First-principles data

Formula, Symmetry, Case, Theory, Result
hexagonal Ru, #194, "brittle cleavage parallel to the (0001) crystallographic plane, cut between atomic planes 2.13 Å apart", DFT-r2SCAN, unrelaxed separation energy at an opening displacement of 0.15 Å 0.211 J/m2; unrelaxed separation energy at an opening displacement of 0.3 Å 0.681 J/m2; unrelaxed separation energy at an opening displacement of 0.45 Å 1.251 J/m2; unrelaxed separation energy at an opening displacement of 0.51 Å 1.487 J/m2; unrelaxed separation energy at an opening displacement of 0.6 Å 1.841 J/m2; unrelaxed separation energy at an opening displacement of 0.8 Å 2.594 J/m2
hexagonal Co, #194, "(0001) cleavage through a layer of interstitial N, 4.78 N per nm² or 1 per 4 primitive cells of the plane, neutral cell, cut between atomic planes 1.98 Å apart", DFT-PBEsol, unrelaxed separation energy at an opening displacement of 0.25 Å 0.485 J/m2; unrelaxed separation energy at an opening displacement of 0.45 Å 1.212 J/m2; unrelaxed separation energy at an opening displacement of 0.49 Å 1.366 J/m2; unrelaxed separation energy at an opening displacement of 0.65 Å 1.978 J/m2; unrelaxed separation energy at an opening displacement of 0.9 Å 2.816 J/m2; unrelaxed separation energy at an opening displacement of 1.4 Å 3.907 J/m2
cubic Al, #225, "(111) cleavage with Ag replacing Al atoms at the fracture plane, 3.63 Ag per nm² or 1 per 4 primitive cells of the plane, neutral cell, cut between atomic planes 2.30 Å apart", DFT-r2SCAN, unrelaxed cleavage energy at full separation 1.708 J/m2